PBEsol ΔSCF on r2SCAN+rVV10 geometries predicts that a surface Hf atom (bonded to 6 O, and to N of the adsorbate; 1.8 Å below the adsorbate-free surface's top heavy atom) beside intact adsorbed N2H4 on HfO₂(-111) (monoclinic, hydroxylated, 2.3 terminal OH nm⁻² + 2.3 bridging OH nm⁻²) (adsorbed at an areal density of 0.76/nm²) (remark: its lab check passed, but had no case like this; less sure for a transition metal in a compound) has a core-level Hf 4f7/2 binding-energy shift (relative to the substrate's own line) of 0.06 eV.